DFT results

A surface Ti atom (bonded to 5 N, and to Al of the adsorbate; 0.1 Å below the adsorbate-free surface's top heavy atom) beside the adsorbed product of the step AlMe2Cl → AlMeCl* + Me* on bare, unpassivated (100) TiN (adsorbed at an areal density of 0.86/nm²) was studied in r²SCAN ΔSCF on r²SCAN+rVV10 geometries (remark: its lab check passed, but had no case like this; the program warned about the relaxation's electronic state; its calibration, in a metal, may not carry over; the product may have lower forms), where its Ti 2p3/2 binding energy (referenced to the Fermi level, calibrated to one measured line) equals 454.63 eV.
Within PBEsol ΔSCF on r²SCAN+rVV10 geometries, a surface Ti atom (bonded to 5 O, and to O of the adsorbate; 1.6 Å below the adsorbate-free surface's top heavy atom) beside intact adsorbed MeCHO on anatase TiO2(001) hydroxylated to 4.7 terminal OH groups/nm² (adsorbed at an areal density of 0.78/nm²) (remark: the real surface's full reconstruction is left out; its calibration, in a metal, may not carry over; at best metastable, as a reacted form is lower; less sure for a transition metal in a compound) is found to have a BE(Ti 2p3/2) relative to E_vac of the surface prior to adsorption (single-line experimental calibration) of 463.01 eV.